Simulation summary

compound & space group & method & K$_{0}$ [GPa] \\
\hline
ordered Sn$_{1.5}$SiGe$_{0.5}$N$_{4}$ & Cm & DFT-HSE06 & 237 \\
CuSi$_{2}$P$_{3}$ & Cm & DFT-r2SCAN & 106 \\